Calculated properties

formula & symmetry & case & theory & remark & result \\
\hline
GaAl$_3$As$_4$ & No. 1 & Ga-site Mg, site fraction 1/4 & PBE+D3(BJ) & doubtful: it includes the strain energy of another functional's geometry & substitutional energy 0.67 eV \\
CoAgAl2 & P4mm & - & DFT-PBE & doubtful: it includes the strain energy of another functional's geometry & enthalpy of formation -0.11 eV atom⁻¹ \\
(11$\bar{2}$0)-oriented Zr$_4$C$_3$N surface & No. 166 & thickness t = 5.0 Å & DFT-PBE & - & mean NN distance 2.268 Å; extent of the slab's atomic coordinates along the surface normal 3.256 Å; smallest interatomic separation 2.243 Å \\
211 MAX phase Nb$_2$AlC & - & Nb-site W, site fraction 1/16 & DFT-r2SCAN & - & near-Fermi-level density of states (DOS, window half-width ≈ 0.4 eV) 0.345 states/eV per atom \\
HZn$_2$AsO$_5$ & No. 2 & As-site Si, site fraction 1/4 & PW91 & doubtful & total spin moment per cell 0.927 μB \\
In$_4$Al$_2$B$_2$Sb$_3$As$_5$ & No. 38 & - & MACE-MPA-0 (machine-learned potential) & - & Hill shear modulus 19.38 GPa; VRH Young's modulus 52.05 GPa; highest zone-center phonon frequency of the computed cell 397.8 cm-1; mixing energy relative to In$_2$AlBSb$_4$ and In$_2$AlBAs$_4$ in the Pmm2 structure -1.868 meV per atom; isotropic Poisson ratio (VRH) 0.343; empirically predicted hardness H$_V$ 2.927 GPa \\
TaV3O8 & C2/m & - & CHGNet 0.3.0 (machine-learned potential) & - & Hill shear modulus 57.85 GPa; VRH Young's modulus 158.2 GPa; highest zone-center phonon frequency of the computed cell 748.2 cm-1; isotropic Poisson ratio (VRH) 0.367; longitudinal wave velocity of the polycrystalline aggregate 6.856 km/s; S-wave velocity of the polycrystalline material 3.139 km/s \\
TiCo$_6$Ge$_6$ & No. 191 & - & DFT-PBEsol & - & unit cell dimension a 4.951 Å; c 7.620 Å; mass per unit volume 8.594 g/cc; mean NN distance 2.414 Å; average bond length from Ge to its 6 closest atoms 2.438 Å \\
(111)-oriented cubic strontium difluoride surface & - & thickness t = 16.6 Å & DFT-PBEsol & - & CBM depth below vacuum 1.24 eV \\
Hf$_5$C$_2$N$_3$ & No. 12 & neutral B at an interstitial site, 30-site supercell & DFT-PBEsol & - & near-Fermi-level density of states (DOS, window half-width ≈ 0.4 eV) 0.238 states/eV per atom \\
AlCu & No. 123 & neutral Cu vacancy, +1.5% biaxial (001) strain, 32-atom supercell, Cu-rich conditions & PET-OMAD-S (machine-learned potential) & - & E$_f$ 0.38 eV \\
Sc$_2$InN$_3$ & No. 12 & - & DFT-PBEsol & - & unit cell dimension a 10.56 Å; b-axis length 3.221 Å; c 9.077 Å; lattice angle β of the conventional cell 115.0 degrees \\